DFT results

formula  space group  case  theory  remark  result
YNi₄Si  Cmmm  geometry optimized at the r²SCAN level, axis convention c < a < b  HSE06  -  specific Sharvin conductance, (001) plane 0.634 ×10¹⁵ S/m²; specific Sharvin conductance, (100) plane 0.523 ×10¹⁵ S/m²; specific Sharvin conductance, (010) plane 0.696 ×10¹⁵ S/m²; specific Sharvin conductance, (110) plane 0.556 ×10¹⁵ S/m²; specific Sharvin conductance, (101) plane 0.602 ×10¹⁵ S/m²; specific Sharvin conductance, (011) plane 0.683 ×10¹⁵ S/m²
hydroxylated monoclinic HfO2(-111), with 2.3 terminal OH and 2.3 bridging OH per nm²  -  gain peak (mostly the antisymmetric C-F stretch of CF bonded to C and two F; the higher in wavenumber of 2 such) in the infrared difference spectrum (after less before, reacting groups only, field normal to the surface, 20 cm-1 line width) of the step OH* + CF3COOH → O2CCF3* + H2O, 1.3 nm² cell  r2SCAN+rVV10  such values missed their lab check in r2SCAN+rVV10; the product may have lower forms  harmonic vibrational wavenumber ν̃ 1216 cm⁻¹